| compound | case | method | remark | initial-state Bader charge of Cu (no core hole) [e] | final-state Bader charge of Cu, including the core-hole charge [e] | spread of initial-state Cu 2p3/2 binding-energy shifts over like sites (maximum minus minimum) [eV] |
|---|---|---|---|---|---|---|
| bare Cu(110) slab | surface Cu atom (bonded to 7 Cu, and to C and Co of the adsorbate; 0.1 Å above the adsorbate-free surface's top heavy atom; one of 3 alike) beside the adsorbed product of the step CoCp(CO)2 → Co(C5H5)(CO)* + CO*, coverage = 0.93/nm2 | r²SCAN on r²SCAN+rVV10 geometries | the product may have lower forms | 0.10 | 0.59 | 0.26 |